Computed values

1. a-InGaZnO4 (cooling rate 270 K/ps), Zn atom (neighbours O at 1.94, 2.01 and 2.13 Å; H at 1.66 Å; nearest metal In at 3.02 Å; 1.48 Å from the defect) at an O vacancy holding one H (charge -1; as H on metal; the missing O was bonded to 1 In, 1 Ga and 1 Zn; nearest metals Zn at 1.5 Å, Ga at 2.0 Å, In at 2.8 Å, In at 3.2 Å and Ga at 3.3 Å): r²SCAN (remark: such values missed their lab check; a learned potential made the glass; it may ionize in a larger cell; metals trap two of the electrons, and in HSE06 such forms are almost never as stable as charge +1) QCC C_Q for Zn-67 24.2 MHz, EFG tensor asymmetry 0.45